Simulation summary

orthorhombic Fe<sub>2</sub>Ru<sub>3</sub>CoAl<sub>6</sub> [Amm2, orthorhombic]
functional: MS-PBEl
calculated bandgap energy: 0.00 eV

trigonal PdNiAgIn<sub>2</sub> [P3m1, trigonal]
functional: r2SCAN-L
calculated bandgap energy: 0.00 eV

tetragonal Nb<sub>4</sub>GaGe [P4/mcc, tetragonal], (1 0 1) facet, 10.0 Å thick film
functional: HSE
calculated bandgap energy: 0.00 eV

orthorhombic LaCrSe<sub>3</sub> [Pnma, orthorhombic]
functional: GGA-PBEsol
calculated bandgap energy: 0.00 eV

ZnHfN2 [R-3m], (11-20) surface, 6.6 Å film
functional: vdW-DF3-opt1
calculated bandgap energy: 1.72 eV

cubic NiAlP [F-43m, cubic]
functional: HSE
calculated bandgap energy: 0.00 eV

orthorhombic Au<sub>2</sub>SnBi [Pmmn, orthorhombic]
functional: r²SCAN
calculated bandgap energy: 0.00 eV

monoclinic FePt<sub>2</sub>Pd<sub>2</sub>Ni<sub>3</sub> [P2/m, monoclinic]
functional: HSE
calculated bandgap energy: 0.00 eV

orthorhombic Pt<sub>6</sub>NiZn<sub>2</sub> [Fmmm, orthorhombic], (0 1 0) facet, 11.2 Å thick film
functional: HSE
calculated bandgap energy: 0.00 eV

SrInBF6 [P1]
functional: HSE
calculated bandgap energy: 3.85 eV

orthorhombic Sc<sub>2</sub>S<sub>3</sub> [Fddd, orthorhombic], (0 1 0) facet, 7.7 Å thick film
functional: HISS
calculated bandgap energy: 2.63 eV
expt.: bulk Sc2S3 (Fddd): band gap 2.8 eV

tetragonal HfTiCu [I4mm, tetragonal], (1 1 0) facet, 8.6 Å thick film
functional: r2SCAN+D3(BJ)+SOC
calculated bandgap energy: 0.00 eV